First-principles data

With r2SCAN, from the optical spectrum, we obtain for LuRh6SiAs3 (space group P-6m2, no. 187) an ωp,intra of 3.07 eV.
Calculations on Ag2IrBr6 (space group P-31m, no. 162) with r2SCAN, from the optical spectrum yield an ωp,intra of 1.68 eV.